DFT results

With BEEF-vdW, we obtain for cobalt-site iridium in dicobalt boride in I4/mcm (1 in 16) a density of states within about 0.4 eV of the Fermi level of 0.990 states/eV per atom, a spin polarisation near the Fermi level of -47.71 %, a net spin moment of the cell of 14.43 μB and a largest spin moment on one atom of 1.201 μB.
With PET-OMat-S (machine-learned potential), we obtain for Rh3NiB2 in C2/m a volume of 11.5 Å³ per atom.